Q: What does r²SCAN with HSE06 band edges give for a Sr antisite on the Mg site in orthorhombic GeMgSr in Pnma (growth conditions most conducive to defect formation)?
A: The formation energy at the VBM for charge state 0 is 0.59 eV.

Q: What does r²SCAN with HSE06 band edges give for a La dopant on a Ca site in monoclinic Ca5O6Zn in C2/m (Wyckoff site 4h, x = 0, y = 0.17, z = 0.5, growth conditions giving the lowest defect formation energy)?
A: The formation energy at the VBM for charge state +1 is -2.48 eV and the formation energy at the VBM for charge state -1 is 7.10 eV.

Q: What does r²SCAN+rVV10 with HSE06 band edges give for In on Ag's site in AgInTe2 in I-42d (in the growth that favours it most) (remark: further charges may be stable)?
A: The formation energy at the VBM for charge state +2 is -0.38 eV and the formation energy at the VBM for charge state 0 is 1.23 eV.

Task: estimate the r²SCAN+rVV10 with HSE06 band edges result for a Mg dopant on an Al site in wurtzite aluminum antimonide (growth conditions most conducive to defect formation).
Answer: formation energy at the VBM for charge state 0 0.88 eV and formation energy at the VBM for charge state -1 0.94 eV

Q: What does r²SCAN with HSE06 band edges give for a C dopant on an O site in β-strontium orthosilicate (4e (0.35, 0.23, 0.82), under optimal growth conditions for forming this defect) (remark: further charges may be stable)?
A: The formation energy at the VBM for charge state +4 is -5.38 eV, the formation energy at the VBM for charge state +3 is -3.23 eV, the formation energy at the VBM for charge state +2 is -1.36 eV, the formation energy at the VBM for charge state +1 is 1.24 eV, the formation energy at the VBM for charge state 0 is 3.50 eV and the formation energy at the VBM for charge state -1 is 7.06 eV.

Q: What does r²SCAN with HSE06 band edges give for an Al self-interstitial in triclinic Al4Ba3O9 in P-1 (growth conditions most conducive to defect formation) (remark: further charges may be stable)?
A: The formation energy at the VBM for charge state +3 is -6.92 eV, the formation energy at the VBM for charge state +2 is -4.72 eV and the formation energy at the VBM for charge state +1 is -1.54 eV.

Task: estimate the r²SCAN with HSE06 band edges result for a Mg interstitial defect in 3C-silicon carbide (growth conditions most conducive to defect formation) (remark: further charges may be stable).
Answer: formation energy at the VBM for charge state +2 2.30 eV, formation energy at the VBM for charge state +1 4.36 eV and formation energy at the VBM for charge state 0 6.55 eV

Task: estimate the r²SCAN+rVV10 with HSE06 band edges result for Se on S's site in Ge2SeS in P21/m (in the growth that favours it most).
Answer: formation energy at the VBM for charge state 0 0.08 eV